DFT results

Crystal  Space group  System  Method  Remark  Defect formation energy [eV]
Pd7Al  Fm-3m  neutral Pd-on-Al antisite, 32-atom cell, Al-rich  PBEsol  doubtful  2.9
hexagonal ordered Ge₁.₅Si₁.₅N₄  P-6  neutral interstitial fluorine (Fᵢ), 28-atom cell, chemical potentials of the pure elements  SevenNet-0 (machine-learned potential)  -  -0.7